First-principles data

| crystal | symmetry | system | theory | result |
|---|---|---|---|---|
| Cd4SnSe5 | I4/mmm | - | r2SCAN | unit cell dimension a 4.074 Å; cell length c 28.68 Å; density ρ 6.719 g/cm3; average nearest-neighbor distance 2.832 Å; distance from cadmium to the closest atom in its first coordination shell 2.812 Å; longest Cd–neighbour distance in the first coordination sphere 2.940 Å |
| Ta4WMo3 | Pmmm | - | r2SCAN | unit cell dimension a 3.221 Å; b 4.560 Å; cell length c 9.103 Å; density ρ 14.85 g/cm3; average nearest-neighbor distance 2.785 Å |
| BaCaNH | P6₃mc | [0001] axis strained uniaxially by +2.4% | HSE06 | unit cell dimension a 4.278 Å; cell length c 9.914 Å; density ρ 4.067 g/cm3; average nearest-neighbor distance 2.435 Å; distance from barium to the closest atom in its first coordination shell 2.479 Å; mean transverse normal strain -0.386 % |
| Co2Ni3Si10 | Immm | +1.2% biaxial strain in the (001) plane | r2SCAN | unit cell dimension a 3.820 Å; b 5.396 Å; cell length c 18.73 Å; density ρ 4.945 g/cm3; average nearest-neighbor distance 2.292 Å; distance from silicon to the closest atom in its first coordination shell 2.271 Å |